Computed values

Task: estimate the DFT-HSE06 result for CeMg2Si2-type BaPd$_{2}$As$_{2}$ (under 3 GPa pressure) (remark: doubtful: it includes the strain energy of another functional's geometry).
Answer: ΔH relative to I4/mmm -35.55 meV/atom

Task: estimate the DFT (LDA) result for O (#139) (relaxed at 4 GPa from an Fmmm cell) (remark: doubtful: it includes the strain energy of another functional's geometry).
Answer: ΔH relative to I4/mmm -0.010 meV/atom

Q: What does rVV10 give for KrF2 (P42/mnm) (at 4 GPa)?
A: The ΔH relative to I4/mmm is 47.23 meV/atom.